compound, symmetry, system, functional, remark, result
AsGa2P, Cm, +4.5% biaxial strain in the (001) plane, GFN1-xTB (tight binding), -, energy difference ΔE with respect to the unstrained lattice 29.50 meV per atom; average in-plane stress (tensile positive) 4.327 GPa
Al2N5Sc3, C2/m, -, r²SCAN, -, minimum first-shell coordination distance d_min of N 2.068 Å; longest N bond length in the first coordination shell 2.306 Å
LiLaVO4, P4/nmm, spins ferromagnetic, PBEsol+U, doubtful: it relaxed to a cell whose proportions differ from the given one's by over 8%, maximum spin magnetic moment on a single atom 0.713 μ_B
BeCd2HgTe4, Pmm2, -, HSE06@PBE, -, "theoretical direct gap E_g,dir 1.402 eV"
Ta3Nb4VN8, Cm, +2.4% biaxial strain in the (001) plane, PBEsol, -, density of states within about 0.4 eV of the Fermi energy 0.145 states/eV per atom; energy difference ΔE with respect to the unstrained lattice 26.75 meV per atom; average in-plane stress (tensile positive) 16.39 GPa
O3TiV, R-3, -, PBEsol, not the ground state, theoretical bandgap 0.0 eV
HfNb3N4, P-6m2, -, MACE-MPA-0 (machine-learned potential), -, Hill-averaged shear modulus G_H 178.6 GPa; Young's modulus (Voigt–Reuss–Hill average) 455.7 GPa; second-order elastic constant C11 580.0 GPa; second-order elastic constant C12 194.7 GPa; second-order elastic constant C13 239.0 GPa; second-order elastic constant C33 544.7 GPa
Fe2Ni3Pt3, C2/m, -, MACE-MPA-0 (machine-learned potential), -, E_form -0.1 eV/atom
Nb2O8RuTi, P2/m, -, TPSS, -, theoretical bandgap 0.0 eV
MnRb2Te2, Ibam, +4.5% shear strain between [001] and [100], PBEsol, -, hole conductivity effective mass (directional harmonic mean) 0.720 m0; maximum spin magnetic moment on a single atom 4.068 μ_B; energy difference ΔE with respect to the unstrained lattice 2.104 meV per atom; shear stress 0.391 GPa
AgCl2Cu, R-3m, at 16 GPa, PBE, -, mean atomic volume 16 Å³ per atom
GeO4Si, Cc, "-2.4% biaxial strain in the (001) plane, other dimensions held", PBE, -, mean distance to the closest neighbouring atom 1.649 Å; minimum first-shell coordination distance d_min of Si 1.622 Å; longest Si bond length in the first coordination shell 1.639 Å